| formula | space group | case | functional | remark | result | experimental value |
|---|---|---|---|---|---|---|
| ZnCoAl4O8 | F-43m | - | PET-OMat-S (machine-learned potential) | - | bulk modulus 189 GPa | - |
| SnPd4In | Cmmm | - | DFT-PBEsol | - | cell volume per atom 16 Å³/atom | - |
| PoSe3 | Im-3m | - | DFT-r2SCAN | - | lattice parameter along the a axis 5.920 Å; mass density 7.138 g/cc; mean NN distance 2.960 Å; minimum distance from Se to its nearest neighbors 2.960 Å; longest Se bond length in the first coordination shell 2.960 Å | - |
| Cu3SbSe4 | Pc | - | BLYP | doubtful: it includes the strain energy of another functional's geometry | total energy with respect to the I-42m-ordered phase 39.54 meV atom⁻¹ | - |
| wurtzite lithium bromide | - | at a pressure of 1.5 GPa | DFT-r2SCAN | - | computed Eg^dir 5.773 eV | LiBr (rock salt, Fm-3m) at ambient pressure: band gap = 7.6 eV (mostly low-temperature values) |
| ordered Mg0.5Zn0.5S | P3m1 | - | DFT-HSE06 | - | computed Eg^dir 3.639 eV; hole conductivity effective mass (directional harmonic mean) 0.534 m₀ | - |
| Sr4CuAuSb2 | P4/mmm | cell parameters taken from Sr4CuAuBi2 | DFT-PBEsol | - | bulk modulus 35 GPa | - |
| SrHOCl | P63mc | +1.5% biaxial strain in the (11-20) plane | DFT-PBEsol | - | ΔE vs. the undeformed cell 1.415 meV atom⁻¹; average in-plane stress (tensile positive) 0.966 GPa | - |
| Sb3AsSe3 | R-3m | - | HSE06+D3(BJ) | - | computed bandgap energy 0.0 eV | - |
| Mn2Ti3GaS8 | R-3m | - | DFT-PBEsol | not the ground state | formation energy -1.0 eV per atom | - |
| CsMg4SbBi2 | P4/mmm | - | DFT-PBEsol | - | formation energy -0.4 eV per atom | - |
| CaInAsS | R3m | - | DFT-HSE06 | - | formation energy -1.1 eV per atom | - |
| Pt7Co4 | P-1 | - | PET-OMat-S (machine-learned potential) | - | shear modulus (VRH average) 79.36 GPa; Hill Young's modulus EH 210.2 GPa; Hill-averaged Poisson ratio 0.325; polycrystalline longitudinal sound velocity 4.227 km/s; speed of sound (shear waves, polycrystal) 2.154 km/s; Debye temperature ΘD from the average sound velocity 297.2 K | - |
| NaHg2GaS4 | I-42m | +0.75% isotropic strain within the (001) plane | DFT-HSE06 | - | electron effective mass m* 0.16 m₀ | - |
| Pb3Hg2Sn3S8 | Cm | - | DFT-r2SCAN | doubtful: it includes the strain energy of another functional's geometry | formation energy -0.4 eV per atom | - |
| tantalum monosulfide (TaS) | P63/mmc | - | DFT-HSE06 | - | computed bandgap energy 0.0 eV | - |